Simulation summary

[DFT-r2SCAN] Cs2RbSrSiS4I (P21/c): formation enthalpy = -1.63 eV per atom
[r²SCAN+rVV10] In2Ge3SiS2 (P3m1): formation enthalpy = -0.33 eV per atom